First-principles data

Compound, System, Method, Result
niobium(IV) sulfide, "2D slab, two layers, turned 180°, S over Nb", PBE+D3(BJ), average DOS within approximately ±0.2 eV of the Fermi level 0.852 states/eV per atom; bilayer E_bind per unit area 0.509 J/m²
TaS2, sheet, rSCAN, average DOS within approximately ±0.2 eV of the Fermi level 0.723 states/eV per atom